DFT results

Compound, System, Functional, Remark, ¹⁷O NMR quadrupolar coupling parameter C_Q [MHz]
a-InGaZnO4 at a low density of 5.24 g/cm³, "O atom (bonded to 2 Ga and 1 Zn at 1.79 to 1.91 Å), pristine, quenched model 3", r2SCAN with semicore states, such values missed their lab check; a learned potential made the glass, 3.63